Al₂GaIn₂Sb₅ [No. 119]; r²SCAN; mean electron effective mass: 0.05 m_e
HgMg₃O₄ [No. 47]; r²SCAN; mean electron effective mass: 0.26 m_e
LaN₂OTa [No. 26]; r²SCAN; mean electron effective mass: 0.56 m_e
K₃LuTe₆Y₂ [No. 12]; r²SCAN (remark: doubtful); mean electron effective mass: 0.50 m_e